{"compound": "MgPd2Sn2", "space_group": "Pmmn", "system": "(010) surface", "method": "RPBE", "oxygen adsorption energy calculated with the RPBE functional [eV]": 0.14, "*CO adsorption energy ΔE from RPBE [eV]": -0.69, "DFT-RPBE adsorption energy of atomic oxygen minus that of CO [eV]": 0.82}
{"compound": "Cu2Ga2Te3S", "space_group": "C2", "method": "an optimally tuned hybrid (PBE-based)", "tuned amount of Fock exchange in the short range [%]": 28.8, "quadratic spread of the Wannier function used to tune the functional [Å²]": 3.23}